transition-state theory on r2SCAN+rVV10 gives the reaction SiMe3Cl → SiMe3* + Cl* (dissociative adsorption) on uncovered Si(100)-p(2×2) with buckled surface dimers (1.18 nm² cell) (remark: this method missed its lab check on barriers) a log10 of the gas-surface reaction rate in s⁻¹ per free site at a reactant gas pressure of 1 Torr and 100 °C of 3.7, a log10 of the gas-surface reaction rate in s⁻¹ per free site at a reactant gas pressure of 1 Torr and 200 °C of 3.0, a log10 of the gas-surface reaction rate in s⁻¹ per free site at a reactant gas pressure of 1 Torr and 300 °C of 2.5, a log10 of the gas-surface reaction rate in s⁻¹ per free site at a reactant gas pressure of 1 Torr and 400 °C of 2.2, a log10(k/s⁻¹) from the adsorbed state at 100 °C of 6.9 and a log10(k/s⁻¹) from the adsorbed state at 200 °C of 7.9.
transition-state theory on HSE06-D3(BJ)//r2SCAN+rVV10 gives the etch step (*O)2SiF2 + HF(g) → (*O)SiF3 + *OH (HF breaking the Si-O back bond) on F-terminated α-quartz SiO2(0001) (9.7 F/nm²) (1.44 nm² cell) (remark: r2SCAN+rVV10 missed its lab check on barriers) a log₁₀[r(1 Torr, 25 °C)/s⁻¹] for reaction from the gas phase (r per free site) of -14.0, a log₁₀[r(1 Torr, 250 °C)/s⁻¹] for reaction from the gas phase (r per free site) of -6.9, a log₁₀[r(1 Torr, 600 °C)/s⁻¹] for reaction from the gas phase (r per free site) of -3.1, a log10(k/s⁻¹) for barrier crossing from the adsorbed state at 25 °C of -7.9 and a log10(k/s⁻¹) for barrier crossing from the adsorbed state at 250 °C of 0.5.